First-principles data

According to r2SCAN+DMFT on the frontier bands at 600 K, paramagnetic, CsVF5 (Pnma) (bands: r2scan, kelvin: 600) has a paramagnetic DMFT energy gap in a low-energy model of the frontier bands of 5.9 eV and a persistent local magnetic moment along one axis in the paramagnetic state (frontier-band DMFT) of 1 Bohr magnetons.